DFT results

| crystal | space group | functional | result |
|---|---|---|---|
| ScRu2Ga | Fm-3m | DFT (r2SCAN) | bulk modulus 183 GPa |
| Li₂CaMg₂ON₂ | R3̄m | r2SCAN+rVV10 | bulk modulus 106 GPa |
| SrLa₂IrO₆ | P2₁/c | DFT (r2SCAN) | volume 14.6 Å³/atom |
| strontium fluoroberyllate | I4₁/a | r2SCAN+U, scaled to measurement | energy of Mn²⁺'s emission from r2SCAN+U 2.51 eV |
| HfGa | Cmcm | DFT-PBEsol | energy of formation -0.57 eV/atom |
| Ba₃Ru₄Ga₁₂ | P4/mmm | DFT (r2SCAN) | density 6.19 g/cm³; cohesive energy 3.89 eV/atom; states at Fermi level 0.441 per eV per atom |
| CuNiVO4 | P4122 | r2SCAN+U | volume 10.2 Å³/atom |
| selenium disulfide | C2 | r2SCAN+rVV10 | volume 25.4 Å³/atom |